Calculated properties

α-cristobalite SiO$_{2}$(101) with 4.9 F atoms per nm², ligand transfer F* + SnCl2 → Cl* + SnFCl, which hands Cl to a top Si atom (originally bonded to 3 O and 1 F), 1.63 nm² slab cell by transition-state theory on ωB97M-V//r²SCAN+rVV10 with a CCSD(T) cluster correction (remark: r2SCAN+rVV10 missed its lab check on barriers; a lower path may exist) => common logarithm of the reaction frequency per free site in s⁻¹ at 150 °C, gas supplied at 1 Torr -10.1, common logarithm of the reaction frequency per free site in s⁻¹ at 250 °C, gas supplied at 1 Torr -8.0, common logarithm of the reaction frequency per free site in s⁻¹ at 350 °C, gas supplied at 1 Torr -6.6, log10 of the first-order rate constant in s⁻¹ for reaction of the adsorbed reactant at 150 °C -3.9, log10 of the first-order rate constant in s⁻¹ for reaction of the adsorbed reactant at 250 °C -0.9, log10 of the first-order rate constant in s⁻¹ for reaction of the adsorbed reactant at 350 °C 1.2